First-principles data

Mg2Ga2SeS4 [P-3m1] was studied in r2SCAN+rVV10, where its density equals 3.54 g/cm³, its energy above competing phases equals 42 meV/atom and its cohesive energy equals 3.91 eV/atom.
Rb2MgHgCdTe4 [I222] was studied in r2SCAN+rVV10, where its density equals 5.25 g/cm³, its energy above competing phases equals 11 meV/atom and its cohesive energy equals 2.59 eV/atom.